With MACE-MPA-0 (machine-learned potential), we obtain for germanium-III a polycrystalline transverse sound velocity of 2.579 km/s and a Debye temperature from elastic constants of 304.8 K. As measured, Ge (Fd-3m) has a transverse speed of sound of 3.18 km/s (298 K, quasi-isotropic) and a Debye temperature of 362 K (below 4 K).

Calculations on HfTi2NiSi4 (Pm) (-0.75% biaxial strain in the (100) plane) with DFT-r2SCAN yield a cell parameter a of 4.945 angstrom, a lattice parameter b of 3.666 angstrom, a cell parameter along the c axis of 6.736 angstrom, a density ρ of 6.141 g/cm3, a mean nearest-neighbour distance of 2.408 angstrom and a shortest Ti–neighbor distance in the first coordination shell of 2.598 angstrom.

Calculations on ordered Sn0.875Si0.125 (Cm) ((001)-plane biaxial strain: -0.75%) with DFT-PBEsol yield a mean atomic volume of 32 Å^3/atom.

Calculations on the barium arsenide BaAs2 (P6/mmm) (lattice fixed to that of BaSi2) with DFT-PBE (remark: doubtful) yield a mean carrier speed at the Fermi energy of 6.829 10⁵ m/s.

With revTPSS, we obtain for Mn2Se3 (R-3) a magnetization M of 0.0 μB/atom.

Calculations on GeSi5 (P3m1) with PET-OMat-S (machine-learned potential) yield an E_form of 0.0 eV per atom.

With rev-vdW-DF2, we obtain for 2H-tungsten(IV) sulfide (P6_3/mmc) a frequency of the lowest Γ-point optical mode (negative values denote imaginary frequencies) of 27.35 cm^-1.

Calculations on the sodium lanthanum zirconium oxide NaLaZr2O6 (Fm-3m) with revTPSS (remark: doubtful: it includes the strain energy of another functional's geometry) yield an E_form of -3.1 eV per atom.